Simulation summary

[PBEsol] NbTe₂ (niobium ditelluride), ultrathin sheet: work function = 5.06 eV
[PBEsol] YCoSn(100) slab [Pnma], d_slab = 3.6 Å: work function = 3.49 eV
[r2SCAN+D3(BJ)] Pb₂CGe(112̄0) slab [R3m], d_slab = 6.1 Å: work function = 3.25 eV
[HSE06] Ag₅In₂Sn₂(010) slab [P1̄], d_slab = 5.1 Å: work function = 4.10 eV
[HSEsol] CaPdAgSi2 [I-4m2], (100) surface, 6.3 Å film: work function = 4.22 eV
[PBEsol] La₂AgIn₃(112̄0) slab [P3m1], d_slab = 7.3 Å: work function = 3.67 eV
[HSE06] La4RuAu [C2/c], (110) surface, 13.9 Å film: work function = 2.71 eV
[r2SCAN] Rb₂AgNbS₄(100) slab [Fddd], d_slab = 7.3 Å: work function = 3.82 eV
[r2SCAN] TaNb6 [I4/mmm], (100) surface, 4.9 Å film: work function = 3.66 eV
[r2SCAN+D3(BJ)-ATM] Ag₉Cu(110) slab [Pmmm], d_slab = 4.6 Å: work function = 4.56 eV
[PBEsol] AgFeO₂ (silver ferrite), (001)-oriented slab, thickness: approx. 10 Å, indexing: ordered cell, substitution: Na for outermost Ag: work function = 3.09 eV
[r2SCAN+SOC] ScHfP₂(110) slab [I4₁/amd], d_slab = 3.7 Å: work function = 3.66 eV
[r2SCAN] VMnGa(110) slab [I4mm], d_slab = 12.6 Å: work function = 4.72 eV
[r2SCAN+rVV10] Al₈Si(101) slab [I4/mmm], d_slab = 14.4 Å: work function = 4.27 eV
[r2SCAN] Ti₂Pd₂AlSb(110) slab [I4̄2d], d_slab = 6.4 Å: work function = 4.15 eV
[r2SCAN] Ru₃Ir₂Co(101̄0) slab [P3̄m1], d_slab = 6.9 Å: work function = 4.82 eV